Simulation summary

Compound	Case	Theory	Remark	Result
N_ad on TaSi2(10-12) (Si termination)	the most weakly bound atom of an adsorbed layer of 9.8 N atoms/nm² (10 per cell), with the others left on the surface, most stable site	rev-vdW-DF2	the layer reconstructs the surface, and other reconstructions may be lower	ν_min(N) (lowest of 3 modes, fixed host) 338 cm-1; middle of three vibrational eigenfrequencies with only the N atom free to move 449 cm-1; N vib. freq. (fixed host, max. of 3 modes) 889 cm-1
additional N atom in a-Ta50Si20N30	in one cell, at the most stable site, with nearby atoms Ta 1.95, Ta 2.08, Ta 2.16, Ta 2.17 Å away	DFT (r2SCAN)	a learned potential made the glass	nitrogen vibrational wavenumber in the fixed host (lowest of three modes) 311 cm-1; rigid-host ν_vib(N) for the middle of the three modes 536 cm-1; ω_max of the three N vibrational modes in the frozen-host approximation 732 cm-1